Task: estimate the ωB97M-V/C-PCM//B3LYP-D4 with no outer waters result for the reaction of [Fe(C₅H₇O₂)(H₂O)₄]²⁺ with C₅H₇O₂⁻ in water to give [Fe(C₅H₇O₂)₂(H₂O)₂]⁺ and 2 H₂O (ligand, in any protonation state: acetylacetonate) (remark: the same calculation in ωB97M-V/SMD missed its lab check).
Answer: log10 of the complex formation constant at 25 °C 28.8

Task: estimate the r2SCAN ΔSCF result for a Ga atom (neighbours O at 1.81, 1.85, 1.91 and 1.92 Å; nearest metal Ga at 2.91 Å; 3.85 Å from the defect) at an O vacancy (charge +2; the missing O was bonded to 3 Ga; nearest metals Ga at 1.9 Å, Ga at 2.4 Å, Ga at 2.7 Å, Ga at 3.0 Å and Ga at 3.2 Å) in amorphous Ga₂O₃ (a-Ga₂O₃) (remark: not checked against measurements; a learned potential made the glass; without the cell's charged background, about 0.2 eV higher per unit of positive charge).
Answer: Ga 2p chemical shift in binding energy, referenced to the average of all Ga sites in the defect-free film 0.17 eV

Q: What does spin-polarized r2SCAN+rVV10 on geometries relaxed without spin give for a shorted MFM capacitor with a Pca21 HfO₂(001) ferroelectric layer and SrVO₃(001) electrodes (VO₂ termination) (8 cation planes thick, cubic perovskite SrVO3 strained to fit the film, abrupt single-domain model, polarization counted from cubic fluorite) (remark: the same calculation in r2SCAN+rVV10 missed its lab check; the electrode is strained by up to 7.2%; an electrode reconstructed; sensitive to spin; includes any change in the interface's bonding)?
A: The change in electron Schottky barrier height on polarization reversal (P away from minus toward the electrode) is -0.97 eV.

Task: estimate the r2SCAN+rVV10 result for the band of the bend of GeH bonded to three Ge (2 modes per cell) beside the reacting site before the step GeH4(g) → GeH3* + H* (at two bonded surface atoms (bare Ge and bare Ge)) on otherwise H-terminated Ge(110) (1.4 nm² cell).
Answer: harmonic band position averaged over modes with intensities as weights 579 1/cm and harmonic wavenumber after deuteration (H → D) 413 1/cm

Task: estimate the HSE06 on r2SCAN+rVV10 geometries result for a free-standing (100) slab of antipolar orthorhombic (Pbca) Hf₀.₅Zr₀.₅O₂ with 6 cation layers (indexed on a 10.0 × 5.2 × 5.1 Å cell, Hf and Zr in alternate planes, with 1 × (O added as a peroxide) on each face per 27 Å² cell) (remark: not checked against measurements).
Answer: surface energy (mean of both faces, relative to the crystal and free O2 at 0 K) 2.00 J m⁻², formation energy relative to monoclinic P21/c bulk and gas-phase O₂ at 0 K 607.2 meV per cation, bulk energy of the parent phase with respect to monoclinic P21/c bulk 55.4 meV per cation and size of the vacuum-level shift from one face to the other 0.00 eV

Q: What does r2SCAN meta-GGA give for the Sᵢ defect in Ti (P6₃/mmc) (most stable site, S next to 6 Ti) (remark: rough, from a coarse k-mesh)?
A: The relaxation volume ΔV_rel is 19.6 Å^3.

Q: What does transition-state theory on r2SCAN+rVV10 with PBEsol's prefactor give for one Au adatom at the triangular-microfaceted B step of the Pd(111) surface (remark: this method missed its lab check on barriers; the slab's magnetism may be an artefact)?
A: The terrace hopping rate per path at 25 °C is 1.2e+10 s⁻¹ and the terrace hopping rate per path at 100 °C is 3.1e+10 s⁻¹.

Q: What does r2SCAN meta-GGA give for a free-standing 1.13 nm thick (110) film of CoSi2 (Fm-3m) (6 atomic layers, with 5 N atoms/nm² adsorbed in an ordered layer on the top face) (remark: the adsorbed layer is unstable against desorbing as molecules)?
A: The relaxed interlayer spacing d_1,2 (layers numbered from the top) is 1.893 angstrom, the relaxed interlayer spacing d_2,3 (layers numbered from the top) is 1.868 angstrom and the relaxed interlayer spacing d_3,4 (layers numbered from the top) is 1.875 angstrom.